Computed values

We ran HSEsol on a nanosheet of ordered W0.2Mo0.8Se2 (#8) (2 layers thick) (remark: doubtful) and found that its EA is 3.9 eV.
When the (10-10) SrCa2O3 surface (#164) (slab thickness = 6.0 Å) is calculated with r2SCAN meta-GGA, the EA is 1.1 eV.